Computed values

Calculations on the (010) face of SeSr$_6$Te$_5$ (C2/m) (20.8 Å film) with EV93 yield an electron affinity χ of 2.17 eV.